Calculated properties

## Sc6Sn2O (Fm-3m), (110) surface, ending in half a plane of Sc over Sc2Sn2O
r²SCAN results
surface energy: 1.16 J/m2

## (102) Ba3B2N4 surface (No. 19), a half-occupied layer of N termination above a half-occupied layer of Ba, a half-occupied layer of N and N
r²SCAN results
surface energy: 0.62 J/m2